{"formula": "alpha-Al2O3", "sg": "R-3c", "case": "interstitial Mg, charge +2, no free-carrier scattering, 1e20 defects/cm³, averaged over directions", "xc": "HSE06 (partly with r²SCAN force constants) + T-matrix and Boltzmann transport", "remark": "the same calculation in r2SCAN missed its lab check on dopants that give free carriers; the defect's scattering is probably a little low", "lattice thermal conductivity at 300 K with a boundary scattering length of 20 nm [W m-1 K-1]": 10.6, "lattice thermal conductivity at 300 K with a boundary scattering length of 100 nm [W m-1 K-1]": 17.1, "lattice thermal conductivity at 300 K with a boundary scattering length of 1000 nm [W m-1 K-1]": 25.6}
{"formula": "aluminum arsenide (AlAs)", "case": "point defect Ge(As), 1×10²⁰ cm⁻³ of defects in the -1 charge state, neglecting phonon-carrier scattering", "xc": "PBEsol (partly with r²SCAN force constants) + T-matrix and Boltzmann transport", "remark": "the same calculation in r2SCAN missed its lab check on dopants that give free carriers; the defect's scattering is probably a little low; the change in the bonds probably reaches beyond the atoms calculated", "lattice thermal conductivity at 300 K with a boundary scattering length of 20 nm [W m-1 K-1]": 7.43, "lattice thermal conductivity at 300 K with a boundary scattering length of 100 nm [W m-1 K-1]": 18.2, "lattice thermal conductivity at 300 K with a boundary scattering length of 1000 nm [W m-1 K-1]": 39.8}
{"formula": "zinc blende boron nitride", "case": "point defect Si(i), neutral point defects, number density 1·10²⁰ cm⁻³", "xc": "r²SCAN + T-matrix and Boltzmann transport", "remark": "this method missed its lab check", "lattice thermal conductivity at 300 K with a boundary scattering length of 20 nm [W m-1 K-1]": 47.5, "lattice thermal conductivity at 300 K with a boundary scattering length of 100 nm [W m-1 K-1]": 96.1, "lattice thermal conductivity at 300 K with a boundary scattering length of 1000 nm [W m-1 K-1]": 143}
{"formula": "ZnTe", "sg": "F-43m", "case": "Cd on Zn's site, neutral, 1e20 defects/cm³", "xc": "r²SCAN + T-matrix and Boltzmann transport", "remark": "this method missed its lab check; a lower structure may have been missed; this charge state may not be the stable one", "lattice thermal conductivity κL at 300 K in the mass-only approximation for defect scattering [W m-1 K-1]": 16.8, "lattice thermal conductivity at 300 K with defect scattering from force-constant changes only [W m-1 K-1]": 16.5}
{"formula": "silicon (Si)", "case": "point defect Co(Si), +1 charge state, excluding phonon scattering by free carriers", "xc": "PBEsol (partly with r²SCAN force constants) + T-matrix and Boltzmann transport", "remark": "the same calculation in r2SCAN missed its lab check on dopants that give free carriers; from a small supercell, whose images affect the defect strongly; sensitive to a small gap between the defect's levels", "lattice contribution to the thermal conductivity at 300 K with 1 × 10¹⁷ defects per cm³ [W m-1 K-1]": 131, "lattice thermal conductivity at 300 K for a defect concentration of 1 × 10¹⁸ cm⁻³ [W m-1 K-1]": 129, "κph (T = 300 K, n_def = 1 × 10¹⁹ cm⁻³) [W m-1 K-1]": 115, "lattice thermal conductivity (LTC) with 1 × 10^20 defects/cm^3 at T = 300 K [W m-1 K-1]": 74.1, "κ_lat(300 K) at a defect concentration of 1×10²¹ cm⁻³ [W m-1 K-1]": 31.2}
{"formula": "4H-silicon carbide", "sg": "P63mc", "case": "point defect Zr(C), 4H, C(k) site, q = +2, off-center Zr, no phonon-carrier scattering, n_def = 1×10²⁰ cm⁻³, orientational average", "xc": "HSE06 (partly with r²SCAN force constants) + T-matrix and Boltzmann transport", "remark": "the same calculation in r2SCAN missed its lab check on dopants that give free carriers; the defect's scattering is probably a little low; from a small supercell, whose images affect the defect strongly", "lattice thermal conductivity at 300 K with defect scattering from force-constant changes only [W m-1 K-1]": 173}
{"formula": "gallium nitride (GaN)", "case": "point defect Li(i), +1 charge state, excluding phonon scattering by free carriers, isotropic average", "xc": "r²SCAN + T-matrix and Boltzmann transport", "remark": "this method missed its lab check on dopants that give free carriers; the defect's scattering is probably a little low", "lattice contribution to the thermal conductivity at 300 K with 1 × 10¹⁷ defects per cm³ [W m-1 K-1]": 240, "lattice thermal conductivity at 300 K for a defect concentration of 1 × 10¹⁸ cm⁻³ [W m-1 K-1]": 238, "κph (T = 300 K, n_def = 1 × 10¹⁹ cm⁻³) [W m-1 K-1]": 223, "lattice thermal conductivity (LTC) with 1 × 10^20 defects/cm^3 at T = 300 K [W m-1 K-1]": 162, "κ_lat(300 K) at a defect concentration of 1×10²¹ cm⁻³ [W m-1 K-1]": 84.1}
{"formula": "β-gallium oxide", "case": "point defect H(O), O site with CN = 3 (two neighbors are tetrahedral Ga), charge state +1, carrier scattering omitted, defect density 1E20/cm3, direction-averaged", "xc": "r²SCAN + T-matrix and Boltzmann transport", "remark": "this method missed its lab check on dopants that give free carriers; the defect's scattering is probably a little low", "lattice thermal conductivity at 300 K with a boundary scattering length of 20 nm [W m-1 K-1]": 5.62, "lattice thermal conductivity at 300 K with a boundary scattering length of 100 nm [W m-1 K-1]": 9.09, "lattice thermal conductivity at 300 K with a boundary scattering length of 1000 nm [W m-1 K-1]": 13.9}
{"formula": "indium phosphide (InP)", "case": "indium monovacancy (V_In), -3 charge state, excluding phonon scattering by free carriers", "xc": "PBEsol (partly with r²SCAN force constants) + T-matrix and Boltzmann transport", "remark": "the same calculation in r2SCAN missed its lab check on dopants that give free carriers; the defect's scattering is probably a little low; the change in the bonds probably reaches beyond the atoms calculated; rough, as it's largely extrapolated to long waves; from a small supercell, whose images affect the defect strongly; a lower structure may have been missed; this charge state may not be the stable one", "κ_lat(300 K) at a defect concentration of 1×10²¹ cm⁻³ [W m-1 K-1]": 4.24}
{"formula": "AlSb", "sg": "F-43m", "case": "vacancy on Al's site, charge -3, no free-carrier scattering, 1e20 defects/cm³", "xc": "PBEsol (partly with r²SCAN force constants) + T-matrix and Boltzmann transport", "remark": "the same calculation in r2SCAN missed its lab check on dopants that give free carriers; the defect's scattering is probably a little low; the change in the bonds probably reaches beyond the atoms calculated; from a small supercell, whose images affect the defect strongly; a lower structure may have been missed; this charge state may not be the stable one", "lattice thermal conductivity at 300 K with a boundary scattering length of 20 nm [W m-1 K-1]": 3.07, "lattice thermal conductivity at 300 K with a boundary scattering length of 100 nm [W m-1 K-1]": 5.25, "lattice thermal conductivity at 300 K with a boundary scattering length of 1000 nm [W m-1 K-1]": 8.81}
{"formula": "gallium phosphide (GaP)", "case": "point defect O(i), neutral point defects, number density 1·10²⁰ cm⁻³", "xc": "r²SCAN + T-matrix and Boltzmann transport", "remark": "this method missed its lab check; rough, as an atom is too loosely held to be harmonic", "lattice thermal conductivity at 300 K with a boundary scattering length of 20 nm [W m-1 K-1]": 6.69, "lattice thermal conductivity at 300 K with a boundary scattering length of 100 nm [W m-1 K-1]": 15.3, "lattice thermal conductivity at 300 K with a boundary scattering length of 1000 nm [W m-1 K-1]": 31.9}
{"formula": "beta-silicon nitride", "sg": "P63/m", "case": "point defect Zn(i), 1×10²⁰ cm⁻³ of defects in the +2 charge state, neglecting phonon-carrier scattering", "xc": "r²SCAN + T-matrix and Boltzmann transport", "remark": "this method missed its lab check on dopants that give free carriers; the defect's scattering is probably a little low; this method makes the pure crystal's conductivity far too high; rough, as an atom is too loosely held to be harmonic", "300 K lattice thermal conductivity k⊥c [W m-1 K-1]": 92.2, "phonon thermal conductivity parallel to the c-axis at T = 300 K [W m-1 K-1]": 207}
{"formula": "magnesium oxide (MgO)", "case": "point defect As(Mg), +1 charge state, excluding phonon scattering by free carriers", "xc": "HSE06 (partly with r²SCAN force constants) + T-matrix and Boltzmann transport", "remark": "the same calculation in r2SCAN missed its lab check on dopants that give free carriers; the defect's scattering is probably a little low", "lattice contribution to the thermal conductivity at 300 K with 1 × 10¹⁷ defects per cm³ [W m-1 K-1]": 54.8, "lattice thermal conductivity at 300 K for a defect concentration of 1 × 10¹⁸ cm⁻³ [W m-1 K-1]": 54.7, "κph (T = 300 K, n_def = 1 × 10¹⁹ cm⁻³) [W m-1 K-1]": 53.4, "lattice thermal conductivity (LTC) with 1 × 10^20 defects/cm^3 at T = 300 K [W m-1 K-1]": 44.4, "κ_lat(300 K) at a defect concentration of 1×10²¹ cm⁻³ [W m-1 K-1]": 22.7}
{"formula": "zinc blende aluminum phosphide", "sg": "F-43m", "case": "point defect As(Al), 1×10²⁰ cm⁻³ of defects in the +2 charge state, neglecting phonon-carrier scattering", "xc": "r²SCAN + T-matrix and Boltzmann transport", "remark": "this method missed its lab check on dopants that give free carriers; the defect's scattering is probably a little low", "lattice thermal conductivity at 300 K with defect scattering from force-constant changes only [W m-1 K-1]": 82.4}
{"formula": "aluminum nitride (AlN)", "case": "point defect Fe(i), charge state +2, free-carrier scattering neglected, defect concentration 1 × 10²⁰ cm⁻³, directionally averaged", "xc": "r²SCAN + T-matrix and Boltzmann transport", "remark": "this method missed its lab check on dopants that give free carriers; the defect's scattering is probably a little low", "LTC at 300 K with the defect modelled as massless and altering only the interatomic force constants [W m-1 K-1]": 225}
{"formula": "ZnInGaO4", "sg": "R3m", "case": "Na on In's site, ordered model, charge -2, no free-carrier scattering, 1e20 defects/cm³, averaged over directions", "xc": "r²SCAN + T-matrix and Boltzmann transport", "remark": "this method missed its lab check on dopants that give free carriers; the defect's scattering is probably a little low; the change in the bonds probably reaches beyond the atoms calculated; the real, disordered material conducts heat much less well", "lattice thermal conductivity at 300 K with a boundary scattering length of 20 nm [W m-1 K-1]": 5.12, "lattice thermal conductivity at 300 K with a boundary scattering length of 100 nm [W m-1 K-1]": 8.80, "lattice thermal conductivity at 300 K with a boundary scattering length of 1000 nm [W m-1 K-1]": 14.7}
{"formula": "gallium arsenide (GaAs)", "case": "point defect Ag(Ga), -2 charge state, excluding phonon scattering by free carriers", "xc": "r²SCAN + T-matrix and Boltzmann transport", "remark": "this method missed its lab check on dopants that give free carriers; the defect's scattering is probably a little low", "lattice contribution to the thermal conductivity at 300 K with 1 × 10¹⁷ defects per cm³ [W m-1 K-1]": 42.5, "lattice thermal conductivity at 300 K for a defect concentration of 1 × 10¹⁸ cm⁻³ [W m-1 K-1]": 41.6, "κph (T = 300 K, n_def = 1 × 10¹⁹ cm⁻³) [W m-1 K-1]": 36.8, "lattice thermal conductivity (LTC) with 1 × 10^20 defects/cm^3 at T = 300 K [W m-1 K-1]": 24.0, "κ_lat(300 K) at a defect concentration of 1×10²¹ cm⁻³ [W m-1 K-1]": 11.0}
{"formula": "zinc-blende BP", "sg": "F-43m", "case": "Mg on B's site, charge -1, no free-carrier scattering, 1e20 defects/cm³", "xc": "PBEsol (partly with r²SCAN force constants) + T-matrix and Boltzmann transport", "remark": "the same calculation in r2SCAN missed its lab check on dopants that give free carriers", "lattice thermal conductivity at 300 K with a boundary scattering length of 20 nm [W m-1 K-1]": 24.9, "lattice thermal conductivity at 300 K with a boundary scattering length of 100 nm [W m-1 K-1]": 52.5, "lattice thermal conductivity at 300 K with a boundary scattering length of 1000 nm [W m-1 K-1]": 87.8}
{"formula": "monoclinic zirconia", "case": "point defect N(O), orientation average for 1×10²⁰ defects per cm³ of charge -1 on 3-coordinated O sites, excluding phonon scattering by free carriers", "xc": "HSE06 (partly with r²SCAN force constants) + T-matrix and Boltzmann transport", "remark": "the same calculation in r2SCAN missed its lab check on dopants that give free carriers; the defect's scattering is probably a little low; the host's anharmonic force constants fit less well than usual", "lattice thermal conductivity at 300 K with a boundary scattering length of 20 nm [W m-1 K-1]": 5.02, "lattice thermal conductivity at 300 K with a boundary scattering length of 100 nm [W m-1 K-1]": 7.47, "lattice thermal conductivity at 300 K with a boundary scattering length of 1000 nm [W m-1 K-1]": 9.95}
{"formula": "germanium (Ge)", "case": "point defect Ca(Ge), -2 charge state, Ca relaxes to an interstitial-like position next to the vacated site, phonon scattering by free carriers not included", "xc": "r²SCAN + T-matrix and Boltzmann transport", "remark": "this method missed its lab check on dopants that give free carriers; rough, as it's largely extrapolated to long waves", "κ_lat(300 K) at a defect concentration of 1×10²¹ cm⁻³ [W m-1 K-1]": 7.96}
{"formula": "zinc-blende GeSi", "sg": "F-43m", "case": "Nb on Ge's site, ordered model, charge +1, Nb relaxed off the site, no free-carrier scattering", "xc": "HSE06 (partly with r²SCAN force constants) + T-matrix and Boltzmann transport", "remark": "the same calculation in r2SCAN missed its lab check on dopants that give free carriers; from a small supercell, whose images affect the defect strongly; the real, disordered material conducts heat much less well", "lattice contribution to the thermal conductivity at 300 K with 1 × 10¹⁷ defects per cm³ [W m-1 K-1]": 132, "lattice thermal conductivity at 300 K for a defect concentration of 1 × 10¹⁸ cm⁻³ [W m-1 K-1]": 128, "κph (T = 300 K, n_def = 1 × 10¹⁹ cm⁻³) [W m-1 K-1]": 101, "lattice thermal conductivity (LTC) with 1 × 10^20 defects/cm^3 at T = 300 K [W m-1 K-1]": 47.0, "κ_lat(300 K) at a defect concentration of 1×10²¹ cm⁻³ [W m-1 K-1]": 16.1}
{"formula": "cubic BAs", "sg": "F-43m", "case": "Ru on B's site, charge +1, no free-carrier scattering", "xc": "r²SCAN + T-matrix and Boltzmann transport", "remark": "this method missed its lab check on dopants that give free carriers", "lattice contribution to the thermal conductivity at 300 K with 1 × 10¹⁷ defects per cm³ [W m-1 K-1]": 1420, "lattice thermal conductivity at 300 K for a defect concentration of 1 × 10¹⁸ cm⁻³ [W m-1 K-1]": 1210, "κph (T = 300 K, n_def = 1 × 10¹⁹ cm⁻³) [W m-1 K-1]": 567, "lattice thermal conductivity (LTC) with 1 × 10^20 defects/cm^3 at T = 300 K [W m-1 K-1]": 151, "κ_lat(300 K) at a defect concentration of 1×10²¹ cm⁻³ [W m-1 K-1]": 46.9}